Computed values

When V_Ni⁰ (next to 6 Mn, 4 Ni and 2 Pt) in orthorhombic Mn₅PtNi₆ (Pmmm, orthorhombic) (24-atom cell, from the pure elements) is calculated with GGA-PBEsol, the defect formation energy is 1.63 eV.

We ran PET-OMat-S (machine-learned potential) on Ag_Se⁰ (4-fold site) in triclinic Ba₂Ag₂Se₃ (P1̄, triclinic) (28-atom cell, from the pure elements) and found that its defect formation energy is 2.80 eV.

We ran HSE on V_O⁰ in trigonal IrCoPbO₆ (P312, trigonal) (27-atom cell, from the pure elements) (remark: doubtful: it includes the strain energy of another functional's geometry) and found that its defect formation energy is 0.47 eV.

When a neutral Sr vacancy in SrBi2ZrO6 (R3) (40-atom cell, from the pure elements) is calculated with HSE, the defect formation energy is 5.76 eV.

We ran r²SCAN+SOC on V_Ti⁰ (site 1 of 5) in orthorhombic Ti₁₂InSn₃ (Pmmm, orthorhombic) (32-atom cell, from the pure elements) and found that its defect formation energy is 1.72 eV.

We ran HSE on V_Se⁰ (next to 3 Sb) in a sheet of InSbSSe₂ (35-atom cell, from the pure elements) (remark: doubtful: it includes the strain energy of another functional's geometry) and found that its defect formation energy is 1.28 eV.

We ran HSE on V_O⁰ (next to 2 Fe) in trigonal Sr₃Fe₂SnO₉ (P3̄, trigonal) (45-atom cell, from the pure elements) (remark: doubtful: it includes the strain energy of another functional's geometry) and found that its defect formation energy is -0.84 eV.

We ran GGA-PBEsol on Si_Co⁰ in orthorhombic Hf₂ZrCo₄Si₄ (Immm, orthorhombic) (33-atom cell, from the pure elements) and found that its defect formation energy is 0.47 eV.